According to rev-vdW-DF2 on r2SCAN+rVV10 geometries, one CO2 molecule in a-SiCN:H with 39 at.% H (modeled as Si36N22C28H54) (at one supercell's bottleneck, with a closest O–H contact of 2.37 Å and its centre 2.18 Å from the nearest atom of the empty host) (remark: not checked against measurements; the glass is a bond-switching model; for the intact gas, which may also react with the glass; the top is approximate, as no saddle converged) has a barrier to permeation (highest point of the easiest path through the glass, relative to the free gas) of -0.01 eV and a barrier to diffusion (highest point of the easiest path through the glass, relative to the lowest site) of 0.40 eV.
At the r2SCAN on r2SCAN+rVV10 geometries level, one CH4 molecule in amorphous SiO2 (low density) (at one cell's limiting aperture, a ring window of 10 Si and 10 O atoms, centered 2.79 Å from the closest atom of the undeformed glass, nearest contact H–O 2.42 Å) (remark: not checked against measurements; the glass is a bond-switching model) shows a barrier to permeation (highest point of the easiest path through the glass, relative to the free gas) of 0.20 eV and a barrier to diffusion (highest point of the easiest path through the glass, relative to the lowest site) of 0.30 eV.